Simulation summary

When W₂Se₃S (#8) (under biaxial strain of -1.5% in the (100) plane) is calculated with PBE+D3(BJ), the longest Se bond length in the first coordination shell is 2.533 angstrom and the out-of-plane strain normal to (100) is 0.853 %.

We ran PBE+D3(BJ) on HfSn₃S₃Se₅ (#6) (under biaxial strain of -1.5% in the (001) plane) and found that its longest Se bond length in the first coordination shell is 2.741 angstrom and its out-of-plane strain normal to (001) is 1.202 %.

When NbW₂MoSe₈ (#44) (under biaxial strain of +1.5% in the (010) plane) is calculated with PBE+D3(BJ), the longest Se bond length in the first coordination shell is 2.583 angstrom and the out-of-plane strain normal to (010) is -0.583 %.

When OsSbSe (#14) (under biaxial strain of +2.4% in the (001) plane) is calculated with GGA-PBEsol, the longest Se bond length in the first coordination shell is 2.793 angstrom and the out-of-plane strain normal to (001) is -1.214 %.

We ran GGA-PBEsol on SnTiO₂Se (#25) (10 GPa) and found that its longest Se bond length in the first coordination shell is 2.743 angstrom and its volume change is -14.82 %.

When SnSSe (C2/m) (-1% uniaxial strain along [010]) is calculated with PBE+D3(BJ), the longest Se bond length in the first coordination shell is 2.709 angstrom and the average lateral strain is 0.300 %.

We ran GGA-PBEsol on Na₂Ge₂Se₅ (#63) and found that its longest Se bond length in the first coordination shell is 2.397 angstrom.

We ran GGA-PBEsol on Pb₂SiSe₄ (#14) (under biaxial strain of +1.5% in the (001) plane) and found that its longest Se bond length in the first coordination shell is 2.294 angstrom and its out-of-plane strain normal to (001) is -1.383 %.

We ran r2SCAN+D3(BJ) on Se₃Cl₂ (#14) (ε_[100] = +2.4%, uniaxial) and found that its longest Se bond length in the first coordination shell is 2.520 angstrom and its average lateral strain is -0.422 %.

We ran rev-vdW-DF2 on MoSeTe (#6) (ε_[001] = +1.5%, uniaxial) and found that its longest Se bond length in the first coordination shell is 2.562 angstrom and its average lateral strain is -0.088 %.

We ran PBE+D3(BJ) on Sn₄S₇Se (#8) (under biaxial strain of +3% in the (100) plane) and found that its longest Se bond length in the first coordination shell is 2.730 angstrom and its out-of-plane strain normal to (100) is -3.208 %.

When Hg₆S₂SeTe₃ (#8) (under biaxial strain of +1% in the (001) plane) is calculated with DFT-LDA, the longest Se bond length in the first coordination shell is 2.696 angstrom and the out-of-plane strain normal to (001) is -1.230 %.

When SnGe₇SSe₇ (#6) (ε_[001] = +0.75%, uniaxial) is calculated with rVV10, the longest Se bond length in the first coordination shell is 2.841 angstrom.

We ran GGA-PBE on CuSeS (#29) and found that its longest Se bond length in the first coordination shell is 2.211 angstrom.

We ran GGA-PBE on Mg2CdZnSe4 (Pm) (+1% uniaxial strain along [100]) and found that its longest Se bond length in the first coordination shell is 2.690 angstrom and its average lateral strain is -0.288 %.

We ran PBE+D3(BJ) on MoSSe (#8) (2 GPa) and found that its longest Se bond length in the first coordination shell is 2.522 angstrom and its volume change is -3.456 %.